crystal & symmetry & theory & free-carrier plasma energy [eV] \\
\hline
BaMgIn3 & I-4m2 & r2SCAN, from the optical spectrum & 3.91 \\